Simulation summary

When the reaction O-H* + Ta(NtBu)(NMe2)3 → O-Ta(NHtBu)(NMe2)3* (Ta(NtBu)(NMe2)3 = (tert-butylimido)tris(dimethylamido)tantalum) on amorphous SiO2 with 4.1 OH per nm² (1.45 nm² cell) is calculated with rev-vdW-DF2//r²SCAN+rVV10 (remark: not checked against measurements; one patch of a glass that a learned potential made; the reference surface relaxed to a lower form; the slab has a lower form), the ΔE_rxn (separated reactants → adsorbed products) is -2.28 eV.